Simulation summary

At the WC level, SnV [I4/mmm] shows an electronic density of states near the Fermi level (within about 0.2 eV) of 0.821 states/eV per atom and an avg. Fermi velocity v_F of 2.951 10⁵ m/s.

At the PBEsol level, ScCsH2P2O8 [P2_1/c] (+3% uniaxial strain along [100]) (remark: doubtful) shows a conduction-band effective mass of 5.97 mₑ.

According to r2SCAN+D3(BJ), C10H12N4O5Se [P1] (remark: doubtful: two programs disagree under rVV10) has a conduction-band effective mass of 5.56 mₑ.

At the r2SCAN level, Ti2V2O7 [C2/m] shows a maximum site-projected spin moment of 1.842 μB.

At the r2SCAN+rVV10 level, C3H20N4Se10 [Fmm2] (on the lattice of C3H20N4S10) shows a conduction-band effective mass of 0.90 mₑ.

According to evGW0@r2SCAN, SnMnTl2Te4 [I-42m] (-2% biaxial strain in the (001) plane) has a computed bandgap energy of 0.95 eV.

At the rev-vdW-DF2 level, Pt2S3 (platinum sesquisulfide) [R-3m] (at 4.5 GPa) shows a V/N of 16.7 Å³/atom.

At the TPSS level, SnTiPb2O6 [P4/mmm] (remark: doubtful) shows a conduction-band effective mass of 0.72 mₑ.